First-principles data

With HSE06@PBE, we obtain for the (11-20) surface of Cs2PdC2 in P-3m1 (8.6 Å film) a conduction band minimum below the vacuum level of 1.5 eV.

With PBEsol, we obtain for the (100) surface of SnGeSi4 in Imm2 (6.0 Å film, hydrogen-capped) a conduction band minimum below the vacuum level of 3.5 eV.